Calculated properties

compound & space group & case & method & phonon frequency at 50% of cumulative κ$_{lat}$ (grain size 100 nm) [cm⁻¹] & phonon frequency at 90% of cumulative κ$_{lat}$ (grain size 100 nm) [cm⁻¹] \\
\hline
V$_{9}$S$_{8}$ & P1, No. 1 & at a temperature of 300 K & r2SCAN meta-GGA & 78 & 157 \\
Y2TeSe2 & Immm & at 300 K & r2SCAN+rVV10 & 74 & 164 \\
Sn$_{2}$P$_{2}$S$_{6}$ & Pc, No. 7 & at a temperature of 300 K & r2SCAN+rVV10 & 27 & 94 \\
ZrS$_{2}$ & R$\bar{3}$m, No. 166 & at a temperature of 300 K & r2SCAN+rVV10 & 85 & 163 \\